titanium iron phosphide (TiFe4P2) [P42/mnm, tetragonal] / DFT-r2SCAN / resistivity times mean free path along worst axis 16.5 ×10⁻¹⁶ Ω m² / spin polarisation of current 32 %
MnH2Cl2 [C2/m, monoclinic] / DFT-HSE06 / computed band gap 4.63 eV
bismuth tin selenide (Bi3SnSe6) [P21/m, monoclinic] / r2SCAN+rVV10 / states at the Fermi level 0.30 per eV per atom
strontium gold germanide (SrAu3Ge) [I4mm, tetragonal] / DFT-r2SCAN / unscreened plasma energy of free electrons 4.52 eV / lowest plasmon 10.42 eV / plasmonic quality −ε1/ε2 at 633 nm 0.46 / sunlight absorbed by an opaque piece 39 % / daylight through a 10 nm film 25 % / width of hyperbolic range 0.00 eV
Ba3ZnGe2O8 [P-3m1] / DFT-r2SCAN / electron density of states mass 0.38 m_e / effective density of conduction states at 300 K 5.9e+18 per cm³ / distance to the next conduction band 1.71 eV / hole mass 3.5 m_e / hole density of states mass 14 m_e / effective density of valence states at 300 K 1.3e+21 per cm³
KThP3O10 [P212121, orthorhombic] / DFT-r2SCAN / electrons per atom (filled shells, K 3p) 6.0 / band centre from the valence band top (filled shells, K 3p) -11.30 eV / electrons per atom (filled shells, Th 6d) 1.3 / band centre from the valence band top (filled shells, Th 6d) -4.06 eV / electrons per atom (filled shells, Th 5f) 0.6 / band centre from the valence band top (filled shells, Th 5f) -2.51 eV
La2NpZrN4 [P2/m] / DFT-HSE06 / computed band gap 0.00 eV
Sr2AgSn3 [Cm] / DFT-r2SCAN / mean interband ε2 from 800 to 2500 nm 28